Calculated properties

FePt₂Ag (P4/mmm) by DFT-r2SCAN → d ln μ/d ln V of the magnetic moment μ 0.35, hydrostatic bulk modulus 180 GPa
EuCu (Pnma) by DFT-r2SCAN → d ln μ/d ln V of the magnetic moment μ 0.00, hydrostatic bulk modulus 37.2 GPa
GdBiO3 (R-3) by DFT-r2SCAN → d ln μ/d ln V of the magnetic moment μ 0.01, hydrostatic bulk modulus 65.7 GPa
HfMo2Mn9 (Cm) by DFT-r2SCAN → d ln μ/d ln V of the magnetic moment μ 2.04, hydrostatic bulk modulus 87.0 GPa
Sc₄TiGa₅ (P4/mmm) by DFT-r2SCAN → d ln μ/d ln V of the magnetic moment μ 1.21, hydrostatic bulk modulus 86.2 GPa
Rh₂Pd₂Pt₃ (C2/m) by DFT-r2SCAN → d ln μ/d ln V of the magnetic moment μ 5.80, hydrostatic bulk modulus 223 GPa
La₆AlTe₂ (P6̄2m) by r2SCAN+rVV10 → d ln μ/d ln V of the magnetic moment μ 3.81, hydrostatic bulk modulus 45.7 GPa
V₄MnRu (P4/mmm) by DFT-r2SCAN → d ln μ/d ln V of the magnetic moment μ 4.91, hydrostatic bulk modulus 149 GPa
Ca3Ni2Zn2As4 (P-3m1) by DFT-r2SCAN → d ln μ/d ln V of the magnetic moment μ 0.19, hydrostatic bulk modulus 72.1 GPa
MnSbF₂ (R3̄m) by r2SCAN+U+rVV10 → d ln μ/d ln V of the magnetic moment μ -0.02, hydrostatic bulk modulus 20.1 GPa
Ba₈InGe₂ (C2/m) by DFT-r2SCAN → d ln μ/d ln V of the magnetic moment μ 0.39, hydrostatic bulk modulus 16.1 GPa
Cu₂F₃ (Imm2) by DFT-r2SCAN → d ln μ/d ln V of the magnetic moment μ 0.14, hydrostatic bulk modulus 36.8 GPa
HfNiIrAl (F-43m) by DFT-r2SCAN → d ln μ/d ln V of the magnetic moment μ 0.99, hydrostatic bulk modulus 201 GPa
Ag₂MnV₂Se₆ (C2/m) by DFT-r2SCAN → d ln μ/d ln V of the magnetic moment μ 0.07, hydrostatic bulk modulus 17.5 GPa
Nb₆Mo₅Co (Immm) by DFT-r2SCAN → d ln μ/d ln V of the magnetic moment μ 1.84, hydrostatic bulk modulus 215 GPa
RbKFe2P2 (P4mm) by r2SCAN+rVV10 → d ln μ/d ln V of the magnetic moment μ 0.31, hydrostatic bulk modulus 12.9 GPa
GdYO2 (R-3m) by DFT-r2SCAN → d ln μ/d ln V of the magnetic moment μ 0.02, hydrostatic bulk modulus 108 GPa
Co₂Pd₃ (R3̄m) by DFT-r2SCAN → d ln μ/d ln V of the magnetic moment μ 0.08, hydrostatic bulk modulus 176 GPa
Mn₅B₆ (Cmmm) by DFT-r2SCAN → d ln μ/d ln V of the magnetic moment μ 1.24, hydrostatic bulk modulus 237 GPa
Ba₃YPd₂O₉ (P6₃/mmc) by DFT-r2SCAN → d ln μ/d ln V of the magnetic moment μ 0.20, hydrostatic bulk modulus 118 GPa
NiGeAsO6 (P-31c) by r2SCAN+U → d ln μ/d ln V of the magnetic moment μ 0.02, hydrostatic bulk modulus 166 GPa
HfTi4S8 (R-3m) by DFT-r2SCAN → d ln μ/d ln V of the magnetic moment μ 7.58, hydrostatic bulk modulus 75.3 GPa
Mg₂Co₅B₄ (Fmmm) by DFT-r2SCAN → d ln μ/d ln V of the magnetic moment μ 3.04, hydrostatic bulk modulus 180 GPa
Ti4CoNi (F-43m) by DFT-r2SCAN → d ln μ/d ln V of the magnetic moment μ 5.01, hydrostatic bulk modulus 153 GPa
Ba₂RhO₄ (I4/mmm) by DFT-r2SCAN → d ln μ/d ln V of the magnetic moment μ 0.06, hydrostatic bulk modulus 118 GPa
TmFe₄B (P6/mmm) by DFT-r2SCAN (remark: 4f moments left out) → d ln μ/d ln V of the magnetic moment μ 0.77, hydrostatic bulk modulus 156 GPa
TmFe2O4 (C2/m) by r2SCAN+U (remark: 4f moments left out) → d ln μ/d ln V of the magnetic moment μ 0.07, hydrostatic bulk modulus 167 GPa
Ni3Ga (P63/mmc) by DFT-r2SCAN → d ln μ/d ln V of the magnetic moment μ 1.99, hydrostatic bulk modulus 200 GPa
Mn₂Pd₉Sb (P4/mmm) by DFT-r2SCAN → d ln μ/d ln V of the magnetic moment μ 0.27, hydrostatic bulk modulus 162 GPa
La₄YSc (Cmmm) by DFT-r2SCAN → d ln μ/d ln V of the magnetic moment μ 1.44, hydrostatic bulk modulus 28.3 GPa
Cr₄Ga₂CN (P3̄m1) by DFT-r2SCAN → d ln μ/d ln V of the magnetic moment μ 1.32, hydrostatic bulk modulus 144 GPa
Ti₃In₅ (Pmmm) by DFT-r2SCAN → d ln μ/d ln V of the magnetic moment μ 4.37, hydrostatic bulk modulus 84.8 GPa